BaAg3Ge [I4mm] / HSE06 / volume per atom 24 Å3/atom
Sc3SbSe2 [Immm], at 0.5 GPa / MS0 / volume per atom 22 Å3/atom
CuCN [P6mm] / rev-vdW-DF2 / volume per atom 16 Å3/atom
Mo3S3Se2Te [P3m1], -0.8% uniaxial strain along [1-100] / r2SCAN+D3(BJ) / volume per atom 20 Å3/atom
WRu3C4 [R3m] / HSE06 / volume per atom 11 Å3/atom
BaRaPd2O6 [P3m1] / PET-MAD-S 1.6 (machine-learned potential) / volume per atom 15 Å3/atom
TiFeNiAl [F-43m], +1.5% biaxial strain in the (001) plane / PET-OMat-S (machine-learned potential) / volume per atom 13 Å3/atom
La2Pd2GaAs [P-6m2] / r²SCAN / volume per atom 23 Å3/atom